Benchmark for Sr2CrReO6 (I4/m)

Net moment. Calculations give 0.1 μB/atom with r2SCAN+rVV10, 0.1 μB/atom with r2SCAN+U and 0.1 μB/atom with DFT-r2SCAN. In the lab it is 0.086 μB (saturation moment per atom, double perovskite, 4.2 K, at 5 T, 76.7% B-site order).